{"formula": "α-cristobalite SiO₂(101) surface with 4.9 single silanol groups per nm²", "case": "band of the bend of OH bonded to Si (the lower in wavenumber of 2 such; one mode per cell) at the reacting site after the step O-H* + SiMe3(NC4H8) → O-SiMe2(NC4H8)* + CH4, computational cell 1.6 nm² in area", "xc": "rev-vdW-DF2", "remark": "such values missed their lab check in r2SCAN+rVV10; the product may have lower forms", "harmonic wavenumber [cm-1]": 1048}